MoSe4 in P4/mmm by r2SCAN+rVV10 -> formation energy -0.14 eV per atom
Bi2Fe2O7 in Ima2 by r²SCAN -> formation energy -1.33 eV per atom
SrMn2GaGe in I4mm by r²SCAN -> formation energy -0.42 eV per atom
CaV6Re4O24 in R-3 by HSE -> formation energy -2.16 eV per atom
NbIn2Sn in P-1, spin-restricted by r²SCAN -> formation energy -0.07 eV per atom
CuTaF8 in P2_1/c by r2SCAN+rVV10 -> formation energy -2.76 eV per atom
Zr3MnRuAlO in F-43m by r²SCAN -> formation energy -1.20 eV per atom
KTl2Fe3O6 in P2_1 by r2SCAN+rVV10 -> formation energy -1.47 eV per atom